Simulation summary

DFT-PBEsol run on rutile TiO2 (P42/mnm), -1% biaxial strain in the (001) plane finished: E_strain = 2.746 meV/atom, average in-plane stress (tensile positive) = -3.823 GPa
DFT-PBE run on magnesium lead tin sulfide (Mg2PbSn2S5) (I4/mmm, no. 139), +2% biaxial strain in the (001) plane, other dimensions held finished: E_strain = 7.221 meV/atom, average in-plane stress (tensile positive) = 2.448 GPa
GFN1-xTB (tight binding) run on lead tin selenide (Pb4SnSe5) (I4/mmm, no. 139), -1.2% biaxial strain in the (001) plane finished: E_strain = 6.847 meV/atom, average in-plane stress (tensile positive) = -3.762 GPa
PBE+D3(BJ) run on InTe (P63/mmc), -3.6% biaxial strain in the (0001) plane finished: E_strain = 19.19 meV/atom, average in-plane stress (tensile positive) = -2.514 GPa
PET-OMat-S (machine-learned potential) run on ZrV5CN5 (P3m1), +2% biaxial strain in the (0001) plane finished: E_strain = 12.76 meV/atom, average in-plane stress (tensile positive) = 10.47 GPa
GFN1-xTB (tight binding) run on ordered Hf0.25Zr0.75Se2 (P-3m1, no. 164), +1.5% biaxial strain in the (0001) plane (remark: doubtful: it relaxed to a cell whose proportions differ from the given one's by over 8%) finished: E_strain = 3.282 meV/atom, average in-plane stress (tensile positive) = 1.369 GPa
SevenNet-0 (machine-learned potential) run on ordered Cd0.4Zn0.6S0.6Se0.4 (R3m, no. 160), -1.6% biaxial strain in the (0001) plane finished: E_strain = 3.995 meV/atom, average in-plane stress (tensile positive) = -1.694 GPa
rigid-ion Morse (force field) run on barium titanium oxide (BaTiO3) (Amm2, no. 38), -3% biaxial strain in the (001) plane (remark: doubtful) finished: E_strain = 26.73 meV/atom, average in-plane stress (tensile positive) = -11.62 GPa
PET-OMAD-S (machine-learned potential) run on ordered Ba0.5Sr0.5TiO3 (Amm2, no. 38), +3% uniaxial strain along [010] finished: E_strain = 7.238 meV/atom, uniaxial stress (tension positive) = 6.255 GPa
PET-MAD-S 1.6 (machine-learned potential) run on La-Ti-Al compound LaTiAl4 (P6/mmm, no. 191), +4.5% uniaxial strain along [11-20], other dimensions held finished: E_strain = 16.07 meV/atom, uniaxial stress (tension positive) = 5.329 GPa
MEAM (force field) run on Mn-Fe compound MnFe3 (P4/mmm, no. 123), +3% biaxial strain in the (100) plane finished: E_strain = 13.76 meV/atom, average in-plane stress (tensile positive) = 6.120 GPa
DFT-PBEsol run on ordered Ga1.5Al0.5O3 (R3, no. 146), +1.2% uniaxial strain along [11-20] finished: E_strain = 1.206 meV/atom, uniaxial stress (tension positive) = 3.638 GPa
DFT-PBE run on β-Sn3N4 (P63/m), +1.5% uniaxial strain along [0001] finished: E_strain = 2.469 meV/atom, uniaxial stress (tension positive) = 3.011 GPa
SevenNet-0 (machine-learned potential) run on Ru-Co-Al compound RuCoAl (Cmcm, no. 63), +1% biaxial strain in the (001) plane finished: E_strain = 2.192 meV/atom, average in-plane stress (tensile positive) = 2.698 GPa
DFT (LDA) run on BrPSi (Ima2, no. 46), +2% uniaxial strain along [001] (remark: doubtful: it relaxed to a cell whose proportions differ from the given one's by over 8%) finished: E_strain = 0.423 meV/atom, uniaxial stress (tension positive) = 0.282 GPa
PET-OMAD-S (machine-learned potential) run on dolomite C2CaMgO6 (R-3, no. 148), -2.4% biaxial strain in the (0001) plane finished: E_strain = 7.910 meV/atom, average in-plane stress (tensile positive) = -5.043 GPa